Calculated properties

formula, symmetry, case, theory, result
A15 V3Ga, Pm-3n, -, MS-B86bl, DOS within ~0.4 eV of EF 1.271 states/eV per atom; spin polarization near EF -13.93 %; max. atomic spin moment ms 0.383 μB
Cu2Ni2InSb (copper nickel indium antimonide), "Imm2, #44", "superlattice, 1/1 stacking", WC, DOS within ~0.4 eV of EF 0.651 states/eV per atom
AuMnS2, P2/c, -, optPBE-vdW, DOS within ~0.4 eV of EF 0.445 states/eV per atom; spin polarization near EF -65.86 %; max. atomic spin moment ms 1.976 μB
Pt6AlGa intermetallic, "Fm-3m, #225", "superlattice, 1/1 stacking", r²SCAN+rVV10, DOS within ~0.4 eV of EF 0.570 states/eV per atom
Rb2TiCl5, P4/mmm, -, r²SCAN, DOS within ~0.4 eV of EF 0.275 states/eV per atom; spin polarization near EF 99.99 %; max. atomic spin moment ms 0.875 μB
Sc2HfTiRu2Co2, "P4mm, #99", "superlattice, 1/1 stacking", PBEsol, DOS within ~0.4 eV of EF 0.482 states/eV per atom; spin polarization near EF 3.36 %; max. atomic spin moment ms 0.376 μB
WV4 intermetallic, "I4/m, #87", -, MS2, DOS within ~0.4 eV of EF 1.403 states/eV per atom
LaPtCuZn2 intermetallic, "P4/nmm, #129", -, r²SCAN, DOS within ~0.4 eV of EF 0.544 states/eV per atom
Zr2Sn2S4Se3Te, "P3m1, #156", "superlattice, 4/4 stacking", OFR2, DOS within ~0.4 eV of EF 0.180 states/eV per atom
HfTiPd6 intermetallic, "P4/mmm, #123", "superlattice, 1/1 stacking", r²SCAN, DOS within ~0.4 eV of EF 0.672 states/eV per atom
Cu3AsSe4, "P-43m, #215", -, HSE06, DOS within ~0.4 eV of EF 0.227 states/eV per atom
Cu3In intermetallic, "P6_3/mmc, #194", -, r²SCAN, DOS within ~0.4 eV of EF 0.296 states/eV per atom
Pt2Pd2SiGe, P4/nmm, 2 + 2 superlattice, vdW-DF3-opt2, DOS within ~0.4 eV of EF 0.213 states/eV per atom
V3Cr3Au2 intermetallic, "R-3, #148", "superlattice, 2/2 stacking", PBEsol, DOS within ~0.4 eV of EF 1.314 states/eV per atom
Sc2CoNiZn2 intermetallic, "Pmma, #51", "superlattice, 1/1 stacking", MGGAC, DOS within ~0.4 eV of EF 0.766 states/eV per atom
HfFeZn2Ag2 intermetallic, "Imm2, #44", "superlattice, 1/1 stacking", HSE06, DOS within ~0.4 eV of EF 0.302 states/eV per atom; spin polarization near EF -48.55 %; max. atomic spin moment ms 3.190 μB